First-principles data

Calculations on tetragonal AsBi$_{2}$Ga$_{3}$ (I$\bar{4}$m2) (with the lattice vectors of Ga$_{3}$AsSb$_{2}$) with LAK yield an electronic density of states near the Fermi level (within about 0.2 eV) of 0.013 states/eV per atom.

With DFT (r2SCAN), we obtain for L10 FeNi (+3% uniaxial strain parallel to [100]) an electronic density of states near the Fermi level (within about 0.2 eV) of 0.674 states/eV per atom, an average electron speed at the Fermi level of 4.463 10⁵ m/s, a near-E$_{F}$ spin polarization of -59.25 % and a largest atomic spin magnetic moment of 2.989 Bohr magnetons. When unstrained Fe0.5Ni0.5 (alloy, Fm-3m) is measured, the ordered moment is 2.6 μB (for Fe, neutron diffraction and magnetometry).

Calculations on orthorhombic NiRuY$_{2}$Zn (Imm2) (-2% (001) biaxial strain) with mBEEF yield an electronic density of states near the Fermi level (within about 0.2 eV) of 0.571 states/eV per atom.

Calculations on tetragonal MnSnTl (I4mm) with DFT (r2SCAN) (remark: doubtful: it relaxed to a cell whose proportions differ from the given one's by over 8%) yield an electronic density of states near the Fermi level (within about 0.2 eV) of 0.602 states/eV per atom, an average electron speed at the Fermi level of 6.446 10⁵ m/s, a near-E$_{F}$ spin polarization of -12.28 %, an elastic constant C$_{11}$ of 57.09 GPa, an elastic constant C$_{12}$ of 26.16 GPa and an elastic constant C$_{13}$ of 26.14 GPa.

With DFT (r2SCAN), we obtain for cubic Pt$_{3}$Ru (Pm$\bar{3}$m) an electronic density of states near the Fermi level (within about 0.2 eV) of 1.450 states/eV per atom, an average electron speed at the Fermi level of 3.474 10⁵ m/s, an unscreened plasma energy averaged over polarisation directions of 7.654 eV and a ρ × λ (directional average) of 4.413 10⁻¹⁶ Ω m².

With DFT (r2SCAN), we obtain for rutile vanadium dioxide (P4$_{2}$/mnm) an electronic density of states near the Fermi level (within about 0.2 eV) of 0.455 states/eV per atom, a near-E$_{F}$ spin polarization of 100 % and a largest atomic spin magnetic moment of 0.960 Bohr magnetons.

Calculations on V3Ag (Cmmm) with DFT (PBEsol) yield an electronic density of states near the Fermi level (within about 0.2 eV) of 1.085 states/eV per atom, an average electron speed at the Fermi level of 2.821 10⁵ m/s, a VRH shear modulus G of 49.31 GPa, a Hill Young's modulus E$_{H}$ of 135.2 GPa, an unscreened plasma energy averaged over polarisation directions of 4.986 eV and a ρ × λ (directional average) of 7.721 10⁻¹⁶ Ω m².

Calculations on beta1-Cu3Al (Fm-3m) (+1% biaxial strain in the (111) plane) with MGGAC yield an electronic density of states near the Fermi level (within about 0.2 eV) of 0.259 states/eV per atom and an average electron speed at the Fermi level of 12.15 10⁵ m/s.

Calculations on Hf2Al (P63/mmc) (on the lattice of Nb2Al) with DFT (PBEsol) yield an electronic density of states near the Fermi level (within about 0.2 eV) of 0.758 states/eV per atom, an unscreened plasma energy averaged over polarisation directions of 4.542 eV, an unscreened plasma energy in the basal plane of 4.080 eV, a Drude plasma energy ħω_p along the c axis of 5.349 eV, a ρ × λ (directional average) of 10.34 10⁻¹⁶ Ω m² and a bulk resistivity × MFP, basal plane of 12.63 10⁻¹⁶ Ω m².

Calculations on tetragonal SRO (SrRuO$_{3}$) (I4/mcm) (-0.5% (110) biaxial strain) with WC yield an electronic density of states near the Fermi level (within about 0.2 eV) of 0.538 states/eV per atom, a near-E$_{F}$ spin polarization of -14.23 % and a largest atomic spin magnetic moment of 1.003 Bohr magnetons. Experimentally, unstrained SrRuO3 (perovskite, Pnma) has an ordered moment of 1.4 μB (for Ru, neutron diffraction).

Calculations on tetragonal Cu$_{2}$TaZn$_{3}$ (P4/mmm) with DFT (LDA) yield an electronic density of states near the Fermi level (within about 0.2 eV) of 0.374 states/eV per atom.

With SCAN+rVV10, we obtain for rocksalt titanium nitride (+1% (111) biaxial strain) an electronic density of states near the Fermi level (within about 0.2 eV) of 0.411 states/eV per atom, an average electron speed at the Fermi level of 7.222 10⁵ m/s, an energy relative to the unstrained structure of 4.262 meV per atom and a mean in-plane normal stress in the tension-positive convention of 5.806 GPa.